According to DFT-PBEsol, Al4AsSb3 (space group Cm) (remark: doubtful) has a mean electronic dielectric constant ε$_{∞}$ of 11.71 and a zero-frequency electronic refractive index (directional average) of 3.422.
According to DFT-PBE, Se substituting for S in galena (PbS) (space group Fm-3m) (1 in 16) has a substitutional energy of 0.00 eV.
At the DFT-PBE level, ordered NiGe$_{0.5}$Si$_{0.5}$ (space group Pmn2$_{1}$) shows a volume per atom of 13.0 Å3/atom.
At the DFT (LDA) level, MgCdZn$_{2}$O$_{4}$ (space group Pm) shows a bulk modulus B of 135 GPa.